| crystal | symmetry | system | functional | remark | result |
|---|---|---|---|---|---|
| Hg3S2Se | Pmn2_1 | lattice parameters set to Cd3S2Se values | HSE06 | doubtful: the cells may be in different spin or electronic states, so their differences needn't come from the stated change | calculated VBM–CBM gap 0.17 eV |
| Se2PtS6 | C2/m | - | rev-vdW-DF2 | - | formation enthalpy -0.11 eV atom⁻¹ |
| CsAuBr6 (cesium gold bromide) | R-3 | - | TASK | doubtful | electron effective mass m* 2.04 m₀ |
| diniobium carbide (Nb2C) | Pnnm | - | PBEsol | - | electron-phonon interaction constant lambda 0.313; electron mean free path at 300 K 7.744 nm |
| Ga6Se5S | P3m1 | pressure: 1.5 GPa | r2SCAN+D3(BJ) | - | mean atomic volume 23.0 Å³/atom |
| RuTiCN | Amm2 | - | PET-OMat-S (machine-learned potential) | without LO-TO splitting | highest Γ-point phonon frequency 648 1/cm |
| Ag2GeSiS4 | Fmm2 | - | r2SCAN | - | lowest zone-center optical phonon frequency (negative if imaginary) 29.50 1/cm; average high-frequency dielectric constant 7.364; long-wavelength refractive index n∞ averaged over polarisation directions 2.714 |
| InGa2S2Se | Cm | - | rVV10 | - | mean atomic volume 25.5 Å³/atom |
| Ta4CSb2P | P-3m1 | - | PBEsol | without LO-TO splitting | highest Γ-point phonon frequency 594 1/cm |
| rocksalt calcium telluride | - | - | r2SCAN | - | polycrystalline Poisson's ratio ν (Hill average) 0.231; polycrystalline longitudinal sound velocity 4.204 km s⁻¹; vt (polycrystal) 2.488 km s⁻¹; θD^el 256.9 K |
| CaNiAuSi2 (calcium nickel gold silicide) | I-4m2 | - | HSE06 | - | mean atomic volume 17.0 Å³/atom |
| Mg2ZnO3 (magnesium zinc oxide) | P3m1 | pressure: 6 GPa | HSE06 | - | calculated VBM–CBM gap 3.76 eV |
| Ta-Fe compound Ta3Fe | P4/mmm | - | r2SCAN | - | mean atomic volume 16.3 Å³/atom |
| ZrMnCoGe (zirconium manganese cobalt germanide) | F-43m | - | r2SCAN | - | mass density 8.533 g/cm³; mean NN distance 2.599 Å; lattice parameter a 6.002 Å; Zr-site bond length averaged over the 8 nearest neighbours 2.599 Å |
| BaY2Ag3 | P4/mmm | - | r2SCAN+SOC | - | mean atomic volume 26.6 Å³/atom |
| Al3InPAsSb2 | Amm2 | - | HSE06 | - | formation enthalpy -0.37 eV atom⁻¹ |